First-principles data

Formula  Space group  System  Functional  Remark  Result
SrMgCu2Zn2  P-3m1  on the lattice of SrMgAu2Zn2  HISS  -  near-Fermi-level density of states (DOS, window half-width ≈ 0.2 eV) 0.399 states/eV per atom
WMo2Ta  P4/mmm  -  GGA-PBEsol  -  near-Fermi-level density of states (DOS, window half-width ≈ 0.2 eV) 0.453 states/eV per atom; average electron speed at the Fermi level 7.367 10⁵ m/s; Voigt–Reuss–Hill shear modulus 124.4 GPa; Hill Young's modulus E_H 324.3 GPa; elastic tensor component C11 482.0 GPa; elastic tensor component C12 173.5 GPa
Cu3Au-type HfPt3  -  (001)-plane biaxial strain: -2.25%  LDA  -  near-Fermi-level density of states (DOS, window half-width ≈ 0.2 eV) 0.087 states/eV per atom; strain energy E_s 22.62 meV/atom; ⟨σ_∥⟩ (tension positive) -10.70 GPa
intermetallic Mn5Pt  Cmmm, No. 65  -  GGA-PBEsol  doubtful  near-Fermi-level density of states (DOS, window half-width ≈ 0.2 eV) 0.911 states/eV per atom; spin polarisation near the Fermi level 11.40 %; Voigt–Reuss–Hill shear modulus 134.0 GPa; Hill Young's modulus E_H 322.8 GPa; maximum local spin moment 2.228 μ_B; ν_H 0.205
molybdenum germanide (Mo2Ge)  P4/nmm, No. 129  -  LDA  -  near-Fermi-level density of states (DOS, window half-width ≈ 0.2 eV) 0.825 states/eV per atom
CaAs3  C2/m  -  WC  -  near-Fermi-level density of states (DOS, window half-width ≈ 0.2 eV) 0.106 states/eV per atom
strontium copper germanide (SrCu2Ge)  R-3m, No. 166  cell parameters taken from SrCu2Sn  HSE  -  near-Fermi-level density of states (DOS, window half-width ≈ 0.2 eV) 0.209 states/eV per atom; average electron speed at the Fermi level 7.659 10⁵ m/s
ordered Ge0.5Sn0.5VC  P3m1, No. 156  cell parameters taken from GeSi2C2Sn  HSE  doubtful: the cells may be in different spin or electronic states, so their differences needn't come from the stated change  near-Fermi-level density of states (DOS, window half-width ≈ 0.2 eV) 0.432 states/eV per atom